First-principles data

We ran r2SCAN meta-GGA on cubic Mg2Pt (Fd-3m) and found that its calculated density is 7.51 g/cm3, its signed distance to the hull of all other phases (positive above) is 11 meV/atom, its cohesive energy Ec is 3.76 eV atom⁻¹ and its N(EF) is 0.38 per eV per atom.